Calculated properties

KLi2BN2 in I4/mmm | r2SCAN | magnetic moment 0.0 μB per atom
orthorhombic Al1 Fe1 Y1 in #74 | r2SCAN (remark: the magnetic order is undecided) | magnetic moment 0.0 μB per atom; vs experiment: Al1 Fe1 Y1 (MgZn2 type, P63/mmc): saturation moment per atom = 0.033 μB
orthorhombic B2 Be1 C2 in #59 | r2SCAN+rVV10 | magnetic moment 0.0 μB per atom
cubic B1 Ni6 Sn2 in #225 | r2SCAN+rVV10 | magnetic moment 0.0 μB per atom